crystal  space group  method  phonon-limited resistivity at 300 K [μΩ cm]
TiMo2Sb  Ama2  DFT-r2SCAN  40.6